Compound, Symmetry, Functional, Remark, Result
a-HfSiO4–HfNi interface, -, r2SCAN meta-GGA, a learned potential made the glass, Φ_m of the separated electrode 3.49 eV; unrelaxed work of separation 2.53 J m-2
Fm-3m ZrN(100)/Fm-3m Rb2SnCl6(100) junction, -, r²SCAN+rVV10, this method failed a lab check: work of separation, W_sep 0.402 J m-2
FeSbTe, "P21/c, #14", r2SCAN meta-GGA, -, formation energy 0.02 eV/atom
P42/mnm MoO2(100)/F-43m AgI(110) junction, -, r²SCAN+rVV10, -, minimum distance across the interface d_min 3.15 angstrom; interface dipole barrier 0.473 eV
ordered Ta0.75Nb0.25, "P4/mmm, #123", r²SCAN+rVV10, -, B_0 200 GPa
P6/mmm YCu5(0001)/P63/mmc Cr2AlC(0001) junction, -, r²SCAN+rVV10, -, W_sep 4.42 J m-2; minimum distance across the interface d_min 2.50 angstrom; contact potential difference Φ(YCu5) − Φ(Cr2AlC) -0.0973 eV
"Fm-3m Ag(100)/Fm-3m CaS(100) junction, coincidence cell 2", -, r²SCAN+rVV10, -, minimum distance across the interface d_min 2.63 angstrom; interface dipole barrier 1.37 eV
Fm-3m Ir2P(111)/P21/c La2SiO5(100) interface, -, r²SCAN+rVV10 with HSE06 band edges, this method failed a lab check: a barrier's change between two metals on one substrate, n-SBH 3.18 eV; p-SBH 3.06 eV
1L-ZrNI/1L-PbI2, -, r²SCAN+rVV10, -, interlayer adhesion energy 10.9 meV/Å²; interlayer distance 3.80 angstrom; interfacial dipole step ΔV -0.00194 eV
"Fm-3m CaTe(100) on P3221 SiO2(10-11), fit 2", -, r²SCAN+rVV10 with HSE06 band edges, -, VBO (CaTe relative to SiO2) 3.64 eV; CBO (CaTe relative to SiO2) -2.20 eV
a-Al2O3–GaV interface, -, r2SCAN meta-GGA, a learned potential made the glass; this method failed a lab check: effective work function on HfO₂, "effective gate work function φ_m,eff 4.21 eV"
P42/mnm GeO2(101) on C2/c BiVO4(11-1), -, r²SCAN+rVV10 with HSE06 band edges, -, VBO (GeO2 relative to BiVO4) -0.933 eV; CBO (GeO2 relative to BiVO4) -0.322 eV